Computed values

With r2SCAN meta-GGA, we obtain for a Li dopant on an Au site (16-fold site) in Au6Cu7 (R-3m) (on 1 of 24 sublattice sites) a density of states within about 0.4 eV of the Fermi level of 0.290 states/eV per atom.